HISS + one-dimensional multiphonon theory with HSE06 coupling predicts that iridium replacing hafnium in baddeleyite-type HfO2 (overall spin moment 1 μB when the defect charge is -4, 0 μB when it is -5, metastable arrangement when it is -4) (remark: it has rearranged away from the named sites; one charge is never the lowest (negative U); an unsure charge correction; the repulsion is overstated; such values missed their lab check badly, and real capture can be far faster) has a direct multiphonon electron capture cross-section at 300 K, charge state -4 of 1.4e-21 cm².

HSE06 + one-dimensional multiphonon theory predicts that tantalum in an interstitial position in 4H-SiC (N↑ − N↓ equivalent to 0 μB at q = +3 and 1 μB at q = +2) (remark: the repulsion is overstated; such values missed their lab check badly, and real capture can be far faster) has a hole capture cross section by direct multiphonon emission at 300 K for the defect in charge state +2 of 5.5e-23 cm², a hole capture cross section by direct multiphonon emission at 450 K for the defect in charge state +2 of 5.5e-22 cm², a C_p (300 K, direct multiphonon capture, defect charge q = +2 before capture) of 5e-16 cm³/s and an E_a of the hole-capture cross-section σ_p(T) around 300 K (initial charge state q = +2) of 0.15 eV.

HISS + one-dimensional multiphonon theory with HSE06 coupling predicts that arsenic replacing gallium in wurtzite GaN [No. 186] (N↑ − N↓ equivalent to 0 μB at q = +2 and 1 μB at q = +1) (remark: one charge is never the lowest (negative U); from an extrapolated curve; near or past the s-wave limit, so it only shows fast capture; such values missed their lab check badly, and real capture can be far faster) has a direct multiphonon electron capture cross-section at 300 K, charge state +2 of 5.6e-14 cm².

HSE06 + one-dimensional multiphonon theory predicts that a tin-vacancy complex (Sn_Si–Vac_Si) in diamond cubic Si (N↑ − N↓ equivalent to 1 μB at q = -1 and 0 μB at q = -2) (remark: it has rearranged away from the named sites; other routes probably dominate; such values missed their lab check badly, and real capture can be far faster) has a direct multiphonon electron capture cross-section at 300 K, charge state -1 of 4e-18 cm², a direct multiphonon electron capture cross-section at 150 K, charge state -1 of 5.9e-19 cm², a direct multiphonon electron capture cross-section at 450 K, charge state -1 of 1.1e-17 cm², a nonradiative electron capture coefficient at 300 K, direct multiphonon emission, for a center initially in charge state -1 of 8.4e-11 cm³/s and an apparent activation energy for thermally activated electron capture, from σ_n(T) near 300 K, capture at charge -1 of 0.07 eV.

HISS + one-dimensional multiphonon theory with HSE06 coupling gives an oxygen–zinc divacancy (Vac_O–Vac_Zn) in InGaZnO4 [No. 10] (cation-ordered structure, O site coordinated by 2 Ga + 2 Zn (mean distance 1.99 Å), total magnetic moment 1 μB for q = +1 and 0 μB for q = 0) (remark: one charge is never the lowest (negative U); near or past the s-wave limit, so it only shows fast capture; such values missed their lab check badly, and real capture can be far faster) a hole capture cross section by direct multiphonon emission at 300 K for the defect in charge state 0 of 4.9e-14 cm².

DD-r2SCAN + one-dimensional multiphonon theory with HSE06 coupling gives gold in an interstitial position in beta-Si3N4 (N↑ − N↓ equivalent to 0 μB at q = +1 and 1 μB at q = 0) (remark: from an extrapolated curve; other routes probably dominate; such values missed their lab check badly, and real capture can be far faster) a direct multiphonon electron capture cross-section at 300 K, charge state +1 of 4.3e-22 cm².